Formula, Case, Method, Remark, Computed band gap Eg (counting any defect levels) [eV]
polar Pca2₁ phase of ZrO2 with 6.25 cat.% Ti, "(001)-oriented film at -2% biaxial strain, single Zr30Ti2O64 special quasirandom structure", HSE06 on r2SCAN+rVV10 geometries, not checked against measurements, 4.73